DFT results

compound, space group, case, theory, remark, result
wurtz-stannite Ag₂ZnSiS₄, -, ε_biax = +2% in the (001) plane, r2SCAN, -, longest distance from S to its first shell of neighbours 2.598 Å; strain normal to the (001) plane -1.506 %
Cd3Zn3S2Te4, Cm, +0.5% biaxial strain in the (001) plane, HSE06, -, longest distance from S to its first shell of neighbours 2.665 Å; strain normal to the (001) plane -0.330 %
anhydrite (CaSO4), Cmcm, +0.8% uniaxial strain along [100], r2SCAN, -, longest distance from S to its first shell of neighbours 1.480 Å; mean transverse strain -0.103 %
Pb₃S₂Se, "C2/c, no. 15", ε_biax = -0.8% in the (001) plane, r2SCAN, -, longest distance from S to its first shell of neighbours 3.035 Å; strain normal to the (001) plane 0.819 %
CdPb₂S₃, "Immm, no. 71", ε_biax = +0.8% in the (001) plane, r2SCAN, -, longest distance from S to its first shell of neighbours 3.057 Å; strain normal to the (001) plane -0.628 %
BiTeS, "C2/m, no. 12", +2.4% axial strain in the [010] direction, PBEsol, doubtful, longest distance from S to its first shell of neighbours 2.992 Å
Cu3TaS2Te2, Cmm2, at 2 GPa, r2SCAN, -, longest distance from S to its first shell of neighbours 2.338 Å; change in volume -4.536 %
MgCu₂SiS₂Se₂, "Fmm2, no. 42", -, r2SCAN, -, longest distance from S to its first shell of neighbours 2.482 Å
rubidium hydrosulfide, "Cmcm, no. 63", ε_biax = +2% in the (001) plane, r2SCAN, -, longest distance from S to its first shell of neighbours 1.347 Å; strain normal to the (001) plane -1.361 %
Ti₂Pt₂S₃Se₅, "Pm, no. 6", +2.25% axial strain in the [001] direction, rVV10, -, longest distance from S to its first shell of neighbours 2.453 Å; mean transverse strain -0.316 %
BaCu₂GeS₃Se, "P1, no. 1", ε_biax = -1% in the (100) plane, r2SCAN, -, longest distance from S to its first shell of neighbours 2.564 Å; strain normal to the (100) plane 0.876 %
ZnCdSSe, Cm, +1% biaxial strain in the (001) plane, r2SCAN, -, longest distance from S to its first shell of neighbours 2.552 Å; strain normal to the (001) plane -1.075 %
InGeS₃, "C2/m, no. 12", ε_biax = -3% in the (001) plane, r2SCAN+D3(BJ), -, longest distance from S to its first shell of neighbours 2.242 Å; strain normal to the (001) plane 4.251 %
Hg3ZnS2Te2, Pmm2, -2.4% biaxial strain in the (001) plane, r2SCAN, -, longest distance from S to its first shell of neighbours 2.584 Å; strain normal to the (001) plane 3.358 %
wurtzite-stannite MgCu₂SiS₄, -, ε_biax = -2.4% in the (010) plane, r2SCAN, -, longest distance from S to its first shell of neighbours 2.438 Å; strain normal to the (010) plane 2.438 %
calcium trisulfide, "Aea2, no. 41", -, r2SCAN, -, longest distance from S to its first shell of neighbours 2.072 Å
Mg₆SSe₂Te₃, "Pm, no. 6", ε_biax = -1.2% in the (100) plane, r2SCAN, -, longest distance from S to its first shell of neighbours 2.520 Å; strain normal to the (100) plane 1.222 %
MgGaAlSeS₂Te, "P1, no. 1", ε_biax = -0.8% in the (001) plane, r2SCAN, -, longest distance from S to its first shell of neighbours 2.479 Å; strain normal to the (001) plane 0.992 %
Mg4STe3, Cm, -2% biaxial strain in the (001) plane, r2SCAN, -, longest distance from S to its first shell of neighbours 2.540 Å; strain normal to the (001) plane 2.314 %
gallium(II) sulfide, "Pnnm, no. 58", +2% axial strain in the [100] direction, r2SCAN, -, longest distance from S to its first shell of neighbours 2.338 Å; mean transverse strain -0.528 %
indium monosulfide, "Pnnm, no. 58", ε_biax = -1.5% in the (010) plane, r2SCAN, -, longest distance from S to its first shell of neighbours 2.553 Å; strain normal to the (010) plane 0.542 %
indium(III) sulfide, "Imm2, no. 44", -1% axial strain in the [100] direction, r2SCAN, -, longest distance from S to its first shell of neighbours 2.512 Å; mean transverse strain 0.260 %
Cu₄SnGeS₆, "Cm, no. 8", ε_biax = +1% in the (100) plane, PBEsol, -, longest distance from S to its first shell of neighbours 2.535 Å; strain normal to the (100) plane -0.744 %
Pt₃TeS₂Se₃, "Cm, no. 8", -1% axial strain in the [010] direction, r2SCAN+D3(BJ), -, longest distance from S to its first shell of neighbours 2.444 Å; mean transverse strain 0.650 %
Pb₂SSe, "C2/m, no. 12", ε_biax = -3% in the (001) plane, r2SCAN, -, longest distance from S to its first shell of neighbours 3.028 Å; strain normal to the (001) plane 2.339 %
orthorhombic germanium monosulfide, "Pnma, no. 62", +0.8% axial strain in the [001] direction, r2SCAN+rVV10, -, longest distance from S to its first shell of neighbours 2.441 Å; mean transverse strain -0.156 %
Sb₄O₂S₂TeSe, "Cm, no. 8", -1% axial strain in the [010] direction, r2SCAN+D3(BJ), -, longest distance from S to its first shell of neighbours 2.438 Å; mean transverse strain 0.176 %
Tl₂Au₂Se₃S, "Amm2, no. 38", -, r2SCAN, -, longest distance from S to its first shell of neighbours 2.394 Å
ZnGa2STe2Se, P1, -1.6% biaxial strain in the (100) plane, r2SCAN, -, longest distance from S to its first shell of neighbours 2.374 Å; strain normal to the (100) plane 1.252 %
AuAlS₂, "P2/c, no. 13", +1.5% axial strain in the [001] direction, HSE06, -, longest distance from S to its first shell of neighbours 2.478 Å; mean transverse strain -0.275 %
Se₅S₃, "P1, no. 1", at 2 GPa, HSE06+D3, -, longest distance from S to its first shell of neighbours 2.269 Å; change in volume -16.25 %
Pb3ZnSTe2Se, Pm, +1.2% uniaxial strain along [001], HSE06, -, longest distance from S to its first shell of neighbours 2.813 Å; mean transverse strain -0.347 %